First-principles data

dielectric-dependent r²SCAN hybrid on r²SCAN geometries predicts that Ge_Si at the Si core of the basal-plane 90° Shockley partial dislocation in hexagonal SiC (P63mc) (4H polytype, Burgers vector 1/3⟨1-100⟩, line along ⟨11-20⟩, glide plane (0001), core structure: glide set, with the double-period reconstruction, one defect per 12.3 Å of line) (remark: the same calculation in r2SCAN missed its lab check in Si) has a defect–dislocation binding energy for q = 0, positive for attraction of 0.27 eV.
HSE06 on r²SCAN geometries predicts that Lomer edge dislocation with an Ar interstitial in cubic Si (Fd-3m) (Burgers vector 1/2⟨110⟩, line along ⟨110⟩, glide plane (001), core structure: 5/7 ring, one defect per 15.4 Å of line) (remark: the same calculation in r2SCAN missed its lab check; the crystal between the cell's cores is strongly sheared) has a defect–dislocation binding energy for q = 0, positive for attraction of 3.77 eV.